Calculated properties

formula & space group & case & method & remark & result & measured \\
\hline
ordered In0.25Ga0.75P0.5Sb0.5 & Amm2 & - & DFT (r2SCAN) & - & density ρ 5.068 g/cm^3; ⟨d_NN⟩ 2.495 Å; cell parameter a 4.182 Å; cell length b 8.310 Å; cell length c 11.87 Å; ⟨d_NN⟩ (Sb site, 4-fold coordination) 2.649 Å & - \\
W2VNb & Cmmm & - & DFT (r2SCAN) & - & λ_e-ph 0.367; electron mean free path (EMFP) at 300 K 10.12 nm & - \\
AgGaCl4 & I-4 & - & BEEF-vdW & doubtful: it relaxed to a cell whose proportions differ from the given one's by over 8% & m_e* 0.54 m0 & - \\
PbGe5Si2 & Pmm2 & - & GFN1-xTB (tight binding) & - & lowest optical phonon frequency at Γ (imaginary shown as negative) 20.27 cm-1 & - \\
CdSe & Cmc21 & - & GW (G0W0@r2SCAN) & - & computed energy band gap 1.6 eV & CdSe (P63mc): band gap = 1.8 eV (295 K) \\
F & P6_3/m & - & DFT (LDA) & - & lowest optical phonon frequency at Γ (imaginary shown as negative) -117.9 cm-1 & - \\
cassiterite (SnO2) & - & +2% biaxial strain in the (100) plane & GLLB-SC & - & computed minimum direct energy gap 2.839 eV & unstrained SnO2 (tetragonal, P42/mnm): band gap = 3.6 eV \\
Sc2AlN3 & I4/mmm & +2.25% uniaxial strain along [001], other dimensions held & DFT (PBEsol) & - & lowest optical phonon frequency at Γ (imaginary shown as negative) 134.5 cm-1 & - \\
CdAg2GeSe2Te2 & Fmm2 & - & hybrid DFT (HSE06) & doubtful: it includes the strain energy of another functional's geometry & formation enthalpy -0.3 eV/atom & - \\
Al2Ga3AsN2P2 & Cm & - & DFT (r2SCAN) & - & formation enthalpy -0.6 eV/atom & - \\
CaB2HfO6 & R-3c & -3.6% biaxial strain in the (0001) plane, other dimensions held & PBE0+SOC & - & computed minimum direct energy gap 7.790 eV & - \\
Zn2PbTe3 & Imm2 & - & PET-OMAD-S+D3(BJ) (machine-learned potential) & - & formation enthalpy -0.2 eV/atom & - \\